Within N12, the Ga_Si defect in Fe3C-type Pt3Si (1-in-8 replacement) is found to have a density of states within about 0.4 eV of the Fermi level of 0.337 states/eV per atom. Within LDA, TiPt2Se3Te3 (space group P3m1) is found to have a density of states within about 0.4 eV of the Fermi level of 0.528 states/eV per atom, a spin polarisation near the Fermi level of 15.50 % and a largest spin moment on one atom of 0.235 μB. The Nb_S (q = 0) defect (site 4 of 4) in HfZrNb2S8 (space group C2/m) (periodic cell with 24 atoms) was studied in HSE06+D3(BJ), where its density of states within about 0.4 eV of the Fermi level equals 0.278 states/eV per atom. Within SCAN+rVV10, Hf4ZnN2 (space group P2_1/m) is found to have a density of states within about 0.4 eV of the Fermi level of 0.304 states/eV per atom. A neutral H interstitial in V6CrGe (space group Pm-3) (32-atom cell) was studied in r²SCAN-L, where its density of states within about 0.4 eV of the Fermi level equals 0.908 states/eV per atom. Within HSE06, the Ni_Pd (q = 0) defect (next to 6 Ni and 6 Pd) in Pd3Ni2 (space group C2/c) (periodic cell with 30 atoms) (remark: doubtful: the cells may be in different spin or electronic states, so their differences needn't come from the stated change) is found to have a density of states within about 0.4 eV of the Fermi level of 0.349 states/eV per atom, a spin polarisation near the Fermi level of -38.56 %, a net spin moment of the cell of 18.18 μB and a largest spin moment on one atom of 1.442 μB. Within r2SCAN, Sc4BiTe3 (space group Pmm2) is found to have a density of states within about 0.4 eV of the Fermi level of 0.603 states/eV per atom. The V_Ca (q = 0) defect in Ca2RhPd3Ge4 (space group P-4m2) (periodic cell with 40 atoms) was studied in HISS, where its density of states within about 0.4 eV of the Fermi level equals 0.308 states/eV per atom. Within r²SCAN+rVV10+SOC, Sc4RuInGa2 (space group R-3m) is found to have a density of states within about 0.4 eV of the Fermi level of 0.399 states/eV per atom. FeNi5W2 (space group I4/mmm) was studied in r2SCAN, where its density of states within about 0.4 eV of the Fermi level equals 1.122 states/eV per atom, its shear modulus (Hill average) equals 90.49 GPa, its Young's modulus (Hill average) equals 244.6 GPa, its highest zone-centre vibration of the computed cell equals 256.9 cm⁻¹, its Poisson's ratio (Hill average) equals 0.351 and its longitudinal speed of sound in a polycrystal equals 5.552 km/s. Ag substituting for Pt in CaPtP (space group P-6m2) (25% Ag) was studied in LDA, where its density of states within about 0.4 eV of the Fermi level equals 0.361 states/eV per atom. Within HSE06, Mn2CoSn (space group F-43m) is found to have a density of states within about 0.4 eV of the Fermi level of 0.138 states/eV per atom, a spin polarisation near the Fermi level of 85.49 % and a largest spin moment on one atom of 3.917 μB. Within r²SCAN+D3(BJ), a neutral Ti interstitial in Ti3VC3 (space group Cmcm) (28-atom cell) (remark: doubtful: the average over energy may be far from the value at the Fermi level itself, and can even change the other way) is found to have a density of states within about 0.4 eV of the Fermi level of 0.424 states/eV per atom. Within r2SCAN, MnFePd3Ni3 (space group Pmmm) is found to have a density of states within about 0.4 eV of the Fermi level of 0.531 states/eV per atom, a spin polarisation near the Fermi level of -45.51 % and a largest spin moment on one atom of 3.977 μB. The V_Mo (q = 0) defect (site 3 of 4) in TaMo3 (space group P4/mmm) (periodic cell with 32 atoms) was studied in HSE06, where its density of states within about 0.4 eV of the Fermi level equals 0.522 states/eV per atom. Sc8BiSbSe6 (space group Cmmm) was studied in HSE12, where its density of states within about 0.4 eV of the Fermi level equals 0.398 states/eV per atom. Within HSE06, Pd8SbSe2 (space group C2/m) is found to have a density of states within about 0.4 eV of the Fermi level of 0.376 states/eV per atom. Within HSE12s, the As_O defect in pyrite iridium(IV) oxide (1-in-16 replacement) is found to have a density of states within about 0.4 eV of the Fermi level of 0.404 states/eV per atom. Within HSE06, the Ru_Pt (q = 0) defect in RuPt (space group P4/nmm) (periodic cell with 36 atoms) is found to have a density of states within about 0.4 eV of the Fermi level of 0.720 states/eV per atom. The Sn_Sb defect in Ti4AuSbN2 (space group P-6m2) (1-in-4 replacement) was studied in LDA, where its density of states within about 0.4 eV of the Fermi level equals 0.726 states/eV per atom. Within r²SCAN-L, the V_Sn (q = 0) defect in Sr3PtIn3Sn2 (space group P31m) (periodic cell with 27 atoms) is found to have a density of states within about 0.4 eV of the Fermi level of 0.434 states/eV per atom. Ta substituting for Nb in NbCo4Ni (space group F-43m) (1 in 4) was studied in r2SCAN, where its density of states within about 0.4 eV of the Fermi level equals 1.070 states/eV per atom, its spin polarisation near the Fermi level equals -59.05 %, its net spin moment of the cell equals 24.84 μB and its largest spin moment on one atom equals 1.760 μB. Within LDA, Sr2PdAl (space group R3m) is found to have a density of states within about 0.4 eV of the Fermi level of 0.773 states/eV per atom. The Au_Si defect in ZrNi2Si2 (space group I4/mmm) (1-in-10 replacement) was studied in HSE12, where its density of states within about 0.4 eV of the Fermi level equals 0.372 states/eV per atom. Ir4Cd3Si (space group Fmmm) was studied in LDA, where its density of states within about 0.4 eV of the Fermi level equals 0.488 states/eV per atom. Within AM05, the W_Ti defect in Ti2Si3 (space group P6_3/mmc) (1-in-16 replacement) is found to have a density of states within about 0.4 eV of the Fermi level of 0.583 states/eV per atom. Within MS-B86bl, a neutral Ba vacancy (site 1 of 2) in Ba3Fe2InO9 (space group P-3m1) (30-atom cell) is found to have a density of states within about 0.4 eV of the Fermi level of 0.218 states/eV per atom, a spin polarisation near the Fermi level of -21.93 %, a net spin moment of the cell of 14.29 μB and a largest spin moment on one atom of 2.897 μB. Within r²SCAN+D3(BJ)-ATM, the Zr_Y defect in CaYRh4Ge4 (space group P4/mmm) (1-in-4 replacement) is found to have a density of states within about 0.4 eV of the Fermi level of 0.394 states/eV per atom. The Sb_Sn defect in Au7AgIn2Sn2 (space group C2/m) (1-in-4 replacement) was studied in AM05 (remark: doubtful), where its density of states within about 0.4 eV of the Fermi level equals 0.347 states/eV per atom. The H_i (q = 0) defect in Fe2Co5Ni5 (space group C2/m) (periodic cell with 36 atoms) was studied in PBEsol, where its density of states within about 0.4 eV of the Fermi level equals 1.029 states/eV per atom, its spin polarisation near the Fermi level equals -55.44 %, its net spin moment of the cell equals 49.09 μB and its largest spin moment on one atom equals 2.663 μB. Within HSE06, a neutral Pt-on-Sn antisite (next to 6 Pd and 3 Pt) in PdPtSn (space group P31m) (27-atom cell) is found to have a density of states within about 0.4 eV of the Fermi level of 0.313 states/eV per atom. Na2AgPbCl6 (space group R3) was studied in LDA, where its density of states within about 0.4 eV of the Fermi level equals 0.297 states/eV per atom.